According to PBEsol, monoclinic Li3H3N2 (space group Pm) has a cell parameter a of 3.672 angstrom, a unit cell dimension b of 3.389 angstrom and a lattice parameter c of 5.130 angstrom.

According to PBEsol+DMFT, hexagonal TiMnGaC (space group P-6m2) has a long-time d-shell moment in the paramagnet (maximum over sites) of 1.051 μ_B and a maximum instantaneous local moment of a d shell of 2.195 μ_B.

At the HSE03 level, the (100) surface of BaMnFeAs2 (space group I-4m2) (5.9 Å film) shows an electronic DOS in a window of about ±0.2 eV centered on the Fermi energy of 0.333 states/eV per atom, an electron spin polarization in an energy window around EF of 33.23 % and a maximum site-projected spin moment of 3.946 μ_B.

According to r2SCAN+D3(BJ), a neutral O vacancy in FrAsTeO6 (space group P312) (27-atom cell) (remark: doubtful: the cell isn't fully relaxed) has a calculated width of the largest electronic gap close to EF of 2.911 eV and a calculated energy gap between occupied and unoccupied states of 2.911 eV.

According to PBEsol, a neutral Cr vacancy in tetragonal TiCrN (space group P4/nmm) (24-atom host supercell, chemical potentials taken from the elemental phases) has a formation energy of 2.75 eV.

According to PBEsol, Cu substituting for Li in LiInW2O8 (space group C2/c) (1 in 4) has a ΔE_sub of 3.44 eV.

At the r2SCAN+SOC level, tetragonal BaAg2GaSn (space group P4/nmm) (remark: doubtful: it includes the strain energy of another functional's geometry) shows a heat of formation of -0.35 eV per atom.

At the r2SCAN level, a neutral Si-on-Sc antisite defect in V-phase Sc2AlSi2 (supercell of 30 atoms) shows a mean outward NN displacement Δr around the defect of -0.003 angstrom and a largest displacement of a host atom of 0.073 angstrom.

According to LDA, the (001) surface of TiPt2Zn2 (space group C2/m) (4.4 Å film) has a workfunction of 4.44 eV.

According to HSE06, tetragonal TiNb2Si2 (space group P4/mbm) has a calculated band gap of 0.00 eV.

According to r2SCAN+rVV10+SOC, a neutral Au vacancy (site 1 of 3) in orthorhombic NiAu5Cu6 (space group Cmmm) (36-atom host supercell, chemical potentials taken from the elemental phases) (remark: doubtful: it includes the strain energy of another functional's geometry) has a formation energy of 1.35 eV.

At the HSE06 level, rhombohedral Pd3S2(10-11) surface (space group R32) (thickness t = 4.4 Å) shows an electronic DOS in a window of about ±0.2 eV centered on the Fermi energy of 0.298 states/eV per atom.